theta-TaN in P-6m2, H substituting for N, 25% H
functional: MS1
electronic DOS in a window of about ±0.4 eV centered on the Fermi energy: 0.324 states/eV per atom

tetragonal CuMn2Se4 in I41/amd, no. 141
functional: DFT-PBEsol
electronic DOS in a window of about ±0.4 eV centered on the Fermi energy: 0.645 states/eV per atom
spin polarization near the Fermi level: -36.40 %
highest spin magnetic moment among all atomic sites: 2.561 Bohr magnetons

orthorhombic TiNbWRu in Pmmm, no. 47
functional: DFT (LDA)
electronic DOS in a window of about ±0.4 eV centered on the Fermi energy: 0.629 states/eV per atom

tetragonal Mg3Pt12Ag in P4/mmm, no. 123
functional: DFT-HSE06
electronic DOS in a window of about ±0.4 eV centered on the Fermi energy: 0.612 states/eV per atom

rhombohedral Co3NiO8 in R-3m, no. 166, point defect Ni_Co×, 24-atom host supercell
functional: r²SCAN+rVV10
remark: doubtful: the cells may differ in a second way, such as a distortion that only some of them made, so their differences needn't come from the stated change
electronic DOS in a window of about ±0.4 eV centered on the Fermi energy: 0.222 states/eV per atom
spin polarization near the Fermi level: -75.73 %
highest spin magnetic moment among all atomic sites: 0.924 Bohr magnetons

Ti4WN5 in Fmmm
functional: DFT-PBEsol
electronic DOS in a window of about ±0.4 eV centered on the Fermi energy: 0.448 states/eV per atom

orthorhombic Ru5Ni3Ir3Co in Imm2, no. 44
functional: DFT-PBEsol
electronic DOS in a window of about ±0.4 eV centered on the Fermi energy: 1.288 states/eV per atom
spin polarization near the Fermi level: -8.11 %
highest spin magnetic moment among all atomic sites: 1.222 Bohr magnetons
ΔH_mix relative to Ru5Ir6Co (Immm) and Ru5Ni6Co (Immm): 2.993 meV per atom

Ba4PtPd2 in I-42d, Au substituting for Pt, 1 in 4
functional: DFT-PBEsol
electronic DOS in a window of about ±0.4 eV centered on the Fermi energy: 0.535 states/eV per atom

hexagonal Ni3ZnSi2 in P6/mmm, no. 191
functional: MGGAC
electronic DOS in a window of about ±0.4 eV centered on the Fermi energy: 0.397 states/eV per atom

trigonal In2AlPAs2 in P-3m1, no. 164
functional: LAK
electronic DOS in a window of about ±0.4 eV centered on the Fermi energy: 0.393 states/eV per atom

Mn4Pt2CuAg in C222
functional: HISS
remark: not the ground state
electronic DOS in a window of about ±0.4 eV centered on the Fermi energy: 0.237 states/eV per atom
spin polarization near the Fermi level: -3.26 %
highest spin magnetic moment among all atomic sites: 4.528 Bohr magnetons
ΔH_mix relative to Mn2PtCu (I-4m2) and Mn2PtAg (I-4m2): 6.822 meV per atom

cubic Al (aluminium) in Fm-3m, no. 225, point defect Ta_Al, doped with 6.25% tantalum
functional: DFT-r2SCAN
electronic DOS in a window of about ±0.4 eV centered on the Fermi energy: 0.420 states/eV per atom